Calculated properties

At the PET-MAD-S 1.6+D3(BJ) (machine-learned potential) level, In4Te2SeS (P3m1) shows an average volume per atom of 31.4 Å3/atom.
Experimentally, ZrN (Fm-3m) has a formation enthalpy of -365.3 kJ/mol (fcc metal lattice, 298 K). According to PBEsol, rocksalt ZrN has a formation energy of -1.97 eV per atom.
At the SevenNet-0 (machine-learned potential) level, B6N5P (Amm2) (remark: doubtful: it includes the strain energy of another functional's geometry) shows a formation energy of -0.81 eV per atom.
According to PET-OMat-S (machine-learned potential), Ru2GeSi (P21) (+1.5% biaxial strain in the (001) plane, other dimensions held) has an E$_{strain}$ of 7.331 meV per atom and an avg. in-plane stress (+ = tension) of 5.421 GPa.
According to MACE-MPA-0 (machine-learned potential), Ca2 Nb1 O6 Sc1 (Pmm2, orthorhombic) has a polycrystalline shear modulus in the Voigt-Reuss-Hill approximation of 35.37 GPa, a polycrystalline Young's modulus (Hill) of 92.97 GPa, a Poisson's ratio (Hill) of 0.314, a longitudinal wave speed c$_{L}$ in a polycrystal of 5.904 km s⁻¹, a polycrystalline shear wave velocity of 3.074 km s⁻¹ and a Debye characteristic temperature from elastic data of 425.6 K.
At the SCAN level, C6 Si1 Ta5 V2 (R3m, rhombohedral) shows a N(E) within ~0.4 eV of E$_{F}$ of 0.446 states/eV per atom.
At the revPBE level, NbWO4 (Cmmm) (+1.6% uniaxial strain along [010]) shows a N(E) within ~0.2 eV of E$_{F}$ of 0.485 states/eV per atom.
According to r2SCAN, Al3 Co1 (P4/mmm, tetragonal) (+0.8% isotropic strain within the (001) plane) has a cell parameter a of 2.750 Å, a lattice constant c of 7.343 Å, a theoretical density of 4.183 g cm⁻³, a mean nearest-neighbour distance of 2.529 Å, a shortest Al–X distance (X in the first shell) of 2.456 Å and a maximum distance from Al to its first-shell neighbors of 2.999 Å.
At the PBE+U level, Co4FeSbO8 (C2/m) shows a maximum local spin moment of 4.270 Bohr magnetons.
At the PBE+U level, Li2Co5Si4O14 (P-1) shows a formation energy of -2.36 eV per atom.
At the PBEsol level, H2 V1 (Fm$\bar{3}$m, cubic) (cell parameters taken from TiH$_{2}$) shows a net magnetization of 0.00 μB/atom.
When CaO (Fm-3m) is measured, the melting point is 2927 °C, or 3200 K (adopted intermediate of three solar-furnace measurements, uncertainty 50 K). At the r2SCAN level, B1 CaO (external pressure of 3 GPa) shows a melting temperature T$_{m}$ of 3387 K.
When TiSe2 (P-3m1) is measured, the C11 is 120 GPa (trigonal, single crystal, inelastic neutron scattering) and the C12 is 42 GPa (trigonal, single crystal, inelastic neutron scattering). At the optB88-vdW level, 1T-TiSe$_{2}$ shows a N(E) within ~0.2 eV of E$_{F}$ of 0.258 states/eV per atom, an average Fermi velocity of 3.267 10⁵ m/s, a polycrystalline shear modulus in the Voigt-Reuss-Hill approximation of 24.67 GPa, a polycrystalline Young's modulus (Hill) of 60.64 GPa, a single-crystal elastic constant C11 of 114.4 GPa and a single-crystal elastic constant C12 of 25.96 GPa.
At the PBE level, Pb3 Pt1 S4 (Cmmm, orthorhombic) shows a N(E) within ~0.2 eV of E$_{F}$ of 0.336 states/eV per atom.
At the PET-MAD-S 1.6 (machine-learned potential) level, K1 Na5 S6 (Amm2, orthorhombic) (remark: without LO-TO splitting) shows a top zone-centre optical mode of 493 cm-1.
At the LDA level, Cl1 Li1 P1 Y1 (R3m, rhombohedral) (under biaxial strain of +2.25% in the (0001) plane, other dimensions fixed) shows an electron effective mass of 0.86 m₀.